Simulation summary

Sc3Ni2Ga intermetallic (space group #123), (110) face, 6.7 Å thick film; HSE06; computed band-gap energy: 0.00 eV
Hf6ZrNbN8 (hafnium zirconium niobium nitride) (space group #156), C_N center (site 7 of 8), 4.17% C-doped; vdW-DF-C09; mean density of states in a window of roughly ±0.4 eV centred on EF: 0.264 states/eV per atom